Ni6PSn2 [P-62m], at the lattice parameters of Ni6BSn2; DFT (PBE); mean distance to the nearest neighbour 2.328 Å; mean distance from the P site to its 9 nearest neighbours 2.256 Å
SnWS4 [Pmma], +1% strain along the [010] axis, no transverse cell relaxation; PBE+D3(BJ); mean distance to the nearest neighbour 2.445 Å; shortest distance from S to its first shell of neighbours 2.359 Å; longest distance from S to its first shell of neighbours 2.439 Å
CdSnPbSe3 [I4mm], at the lattice parameters of PbSnCdS3; DFT (PBEsol); mean distance to the nearest neighbour 2.743 Å; mean distance from the Se site to its 6 nearest neighbours 2.860 Å
Pt2BaSe3 [P41212], at the lattice parameters of BaPt2S3; DFT (PBE); mean distance to the nearest neighbour 2.533 Å; mean distance from the Se site to its first shell of neighbours 2.400 Å
Co7AgO8 [R-3m], +3% strain along the [0001] axis, no transverse cell relaxation; DFT (PBE); mean distance to the nearest neighbour 2.031 Å; shortest distance from Ag to its first shell of neighbours 2.411 Å; longest distance from Ag to its first shell of neighbours 2.411 Å
K2Ge2Se5 [P21/m], shear strain of +4.5% between the [001] and [010] directions; DFT (PBE); mean distance to the nearest neighbour 2.568 Å; shortest distance from Ge to its first shell of neighbours 2.304 Å; longest distance from Ge to its first shell of neighbours 2.425 Å
PbAgPt [Imma]; DFT-LDA (remark: doubtful); mean distance to the nearest neighbour 2.822 Å; lattice constant b 5.549 Å; lattice constant c 7.488 Å
SbGaSe2Te [C2/m], (100) in-plane biaxial strain of +3%, no out-of-plane cell relaxation; r2SCAN+D3(BJ); mean distance to the nearest neighbour 2.712 Å; shortest distance from Se to its first shell of neighbours 2.565 Å; longest distance from Se to its first shell of neighbours 2.861 Å
MoS2, sheet; DFT (PBE); mean distance to the nearest neighbour 2.412 Å; height between the outermost atoms 3.125 Å; lattice constant a 3.184 Å; mean distance from the Mo site to its 6 nearest neighbours 2.412 Å
γ′-Fe4C, +3% strain along the [111] axis, no transverse cell relaxation; DFT (PBE); mean distance to the nearest neighbour 2.062 Å; shortest distance from C to its first shell of neighbours 1.910 Å; longest distance from C to its first shell of neighbours 1.910 Å
BiFe2AlO6 [R3], -2.4% biaxial strain in the (0001) plane, other dimensions held; DFT (PBE); mean distance to the nearest neighbour 1.954 Å; shortest distance from Al to its first shell of neighbours 1.926 Å; longest distance from Al to its first shell of neighbours 1.938 Å
wurtzite CdS [P63mc], +2.25% shear strain between [0001] and [1-100]; DFT (PBEsol); mean distance to the nearest neighbour 2.520 Å; shortest distance from S to its first shell of neighbours 2.520 Å; longest distance from S to its first shell of neighbours 2.527 Å